crystal & symmetry & system & method & remark & near-EF spin polarization [%] & net spin magnetisation per cell [μB] \\
\hline
Ce2NiGa10 & I4/mmm & neutral C interstitial (C_i), supercell of 26 atoms & DFT (PBEsol) & doubtful & 20.34 & 0.975 \\